r2SCAN run on intermetallic BaScSn(1 0 0) surface (P4/nmm), 12.4 Å thick finished: theoretical bandgap energy = 0.0 eV
HSE06 run on scandium(III) telluride (Sc2Te3) (R-3c), (0001)-oriented surface, 9.9 Å thick finished: theoretical bandgap energy = 1.3 eV